DFT results

InGaZnO<sub>4</sub> (amorphous, 6.9 surface OH per nm²), Ti atom (bonded to 4 Cl, and to O of the surface) of intact adsorbed TiCl4, coverage 0.86 per nm² by r2SCAN ΔSCF on r2SCAN+rVV10 geometries (remark: not checked against measurements; one small patch, and a learned potential made the glass; the surface is metastable, as it has a lower form; a bond of the surface opens; less sure for a transition metal in a compound) → initial-state contribution to the Ti 2p3/2 core-level shift relative to Ti bonded to 4 Cl in gas-phase TiCl<sub>4</sub> -1.22 eV
bare anatase TiO2(101), surface Ti atom (bonded to 5 O, and to N of the adsorbate; 0.8 Å below the adsorbate-free surface's top heavy atom; one of 2 alike) beside the adsorbed product of the step Hf(NMe2)4 → Hf(NMe2)3* + NMe2*, coverage 0.86 per nm² by r2SCAN ΔSCF on r2SCAN+rVV10 geometries (remark: its lab check passed, but had no case like this; the product may have lower forms; less sure for a transition metal in a compound) → initial-state contribution to the Ti 2p3/2 core-level shift relative to the substrate peak -0.14 eV
clean (100) surface of silicon with p(2×2) ordering of buckled dimers, Ti atom (in I3Ti; bonded to 3 I, and to 3 Si of the surface) of reacted TiI4 (split into I3Ti (on Si) and I (on Si)), coverage 0.85 per nm² by r2SCAN ΔSCF on r2SCAN+rVV10 geometries (remark: not checked against measurements; other products may be lower; less sure for a transition metal in a compound) → initial-state part of the Ti 2p3/2 shift (relative to Ti bonded to 4 I in gaseous titanium tetraiodide) -0.71 eV
Ru(0001) with one fcc-bound H atom per top-layer Ru atom, Ti atom (in C8H25N4Ti, which has no bond to the surface; bonded to 4 N) of reacted Ti(NMe2)4 (turned into C8H25N4Ti (with H from the slab, with no bond to the surface)), coverage 0.99 per nm² by r2SCAN ΔSCF on r2SCAN+rVV10 geometries (remark: not checked against measurements; other products may be lower; less sure for a transition metal in a compound) → initial-state part of the Ti 2p3/2 shift (relative to Ti bonded to 4 N in gaseous Ti(NMe2)4, after adding the adsorbate-free surface's work function) 2.93 eV
β-Si<sub>3</sub>N<sub>4</sub>(0001) surface with 6.0 NH<sub>2</sub> and 6.0 NH groups per nm², Ti atom (bonded to 4 Br, and to N of the surface) of intact adsorbed TiBr4, coverage 0.67 per nm² by r2SCAN ΔSCF on r2SCAN+rVV10 geometries (remark: not checked against measurements; less sure for a transition metal in a compound) → initial-state contribution to the Ti 2p3/2 core-level shift relative to Ti bonded to 4 Br in gas-phase TiBr<sub>4</sub> -1.20 eV